Calculated properties

When Mg5ZnO6 (C2/m) is calculated with PBEsol, the volume is 9.4 Å³/atom.

When Cd substituting for Al in B2 IrAl (Pm-3m) (1 in 16) is calculated with RPBE, the density of states within about 0.4 eV of the Fermi level is 0.196 states/eV per atom.

In the lab, ScAlO3 (perovskite, Pnma) shows a density of 4.28 g/cm³. We ran PBEsol on scandium aluminate (ScAlO3) (C2/m) and found that its lattice constant a is 12.59 Å, its lattice constant b is 3.114 Å, its lattice constant c is 5.836 Å, its density is 3.559 g/cm³, its mean distance to the nearest neighbour is 1.830 Å and its β of the conventional cell is 101.9 °.

We ran PBEsol on Cu3Ir (Pm-3m) and found that its formation energy is 0.13 eV/atom.